Simulation summary

1. surface-hydroxylated m-HfO$_{2}$(-111) (2.3 OH_t and 2.3 OH_br per nm²), Si atom (in C3H9Si; bonded to 3 C, and to O of the surface) of reacted SiMe3F (split into C3H9Si (on O) and F (on Hf)), coverage 0.76 per nm²: HSE06 ΔSCF on r²SCAN+rVV10 geometries (remark: not checked against measurements; other products may be lower) core-level Si 2p3/2 binding-energy shift (relative to Si bonded to F and 3 C in gaseous SiMe3F) -0.59 eV
2. Ru(0001) surface with a monolayer of hydrogen adsorbed at fcc hollow sites, Si atom (in a molecule with no bond to the surface; bonded to 2 N and 2 C) of intact adsorbed SiMe2(NMe2)2, coverage 0.99 per nm²: r²SCAN ΔSCF on r²SCAN+rVV10 geometries (remark: not checked against measurements; at best metastable, as a reacted form is lower; the hole is probably overscreened in this small cell) core-level Si 2p3/2 binding-energy shift (relative to Si bonded to 2 N and 2 C in gaseous SiMe2(NMe2)2, after adding the adsorbate-free surface's work function) -0.25 eV, final-state (screening) part of the Si 2p3/2 shift (relative to Si bonded to 2 N and 2 C in gaseous SiMe2(NMe2)2, after adding the adsorbate-free surface's work function) -1.40 eV